r²SCAN+rVV10 predicts that a (11-20)-oriented hexagonal TiVInC surface (P63mc) (4.6 Å slab) has a surface formation energy of 2.40 J/m².

DFT-r2SCAN gives Zr substituting for Bi in Ba2BiTaO6 (R-3) (1 in 4) an energy of substitution of -5.17 eV.

r²SCAN+SOC predicts that trigonal NaBa3Ru2O9 (P-3m1) has an electronic DOS in a window of about ±0.4 eV centered on the Fermi energy of 0.616 states/eV per atom.

PET-OMAD-S (machine-learned potential) predicts that orthorhombic ScRhSi3 (Cmmm) has an atomic volume of 16.2 Å^3/atom.

DFT-r2SCAN predicts that monoclinic SrCa3Ag8 (C2) has an electronic DOS in a window of about ±0.4 eV centered on the Fermi energy of 0.377 states/eV per atom and a mixing enthalpy with respect to Imma CaAg2 and Imma SrAg2 of 4.361 meV per atom.

DFT (LDA) gives Ni6InPdSn3Sb (Pmm2) an atomic volume of 15.9 Å^3/atom.

HISS predicts that a (11-20)-oriented hexagonal Zr4InC2S surface (P-6m2) (5.0 Å slab) (remark: doubtful: it includes the strain energy of another functional's geometry) has a surface formation energy of 2.34 J/m².

DFT-HSE06 gives a neutral Sc monovacancy (V_Sc) (site 1 of 2) in rhombohedral ScAlN2 (R3m) (32-atom supercell, referenced to the pure elements) (remark: doubtful: it includes the strain energy of another functional's geometry) a formation enthalpy of 9.50 eV.

MACE-MPA-0 (machine-learned potential) predicts that orthorhombic Hf2ScPt2Ag3 (Amm2) has a polycrystalline transverse sound velocity of 1.774 km/s and a θ_D from elastic constants of 220.8 K.

PET-OMAD-S (machine-learned potential) predicts that Cd substituting for Ga (site 1 of 3) in Ga3AlP2Sb2 (R3m) (1 in 12) has an energy of substitution of 0.44 eV.

PET-OMat-S (machine-learned potential) predicts that the (0001) surface of Co2In3 (P-3m1) (10.5 Å film) has a surface formation energy of 0.94 J/m².

DFT-PBEsol gives P substituting for C (site 2 of 4) in SnSi7C8 (Fmm2) (12.5% P) a calculated largest energy gap near the Fermi level of 0.772 eV and a calculated energy gap between occupied and unoccupied states of 0.000 eV.

DFT-r2SCAN gives a (110)-oriented cubic Y2ZnIn surface (Fm-3m) (12.8 Å slab) a surface formation energy of 1.09 J/m².

DFT-HSE06 gives a (010)-oriented monoclinic BaN3Cl surface (P21/m) (8.9 Å slab) a calculated minimum direct energy gap of 5.435 eV.

DD-r²SCANH predicts that a Fe-for-Ag substitution (Fe_Ag) in hexagonal AgAlO2 (P63/mmc) (1 of 8 replaced) has a calculated largest energy gap near the Fermi level of 0.814 eV, a total magnetization of the cell of 3 μ_B and a largest atomic spin magnetic moment of 3.199 μ_B. As measured, undoped AgAlO2 (β, cristobalite type) has a band gap of 2.95 eV.

MS-B86bl predicts that Y4PtGa3 (P1) has an electronic DOS in a window of about ±0.4 eV centered on the Fermi energy of 0.765 states/eV per atom.